DFT results

InGaSe2 (space group R3m); PET-OMat-S+D3(BJ) (machine-learned potential); C44: 10.63 GPa; polycrystalline Poisson's ratio ν (Hill average): 0.259
TiMoC (space group P3m1); SevenNet-0 (machine-learned potential); C44: 82.36 GPa; polycrystalline Poisson's ratio ν (Hill average): 0.304; longitudinal wave speed cL in a polycrystal: 6.943 km s⁻¹; transverse elastic wave velocity in the polycrystal: 3.682 km s⁻¹; θD^el: 523.3 K
Zr₆CN₅ (space group P3̄m1, No. 164); PET-OMat-S (machine-learned potential); C44: 153.8 GPa; polycrystalline Poisson's ratio ν (Hill average): 0.257
ZnGeN₂ (space group R3m, No. 160); DFT (PBEsol); C44: 70.17 GPa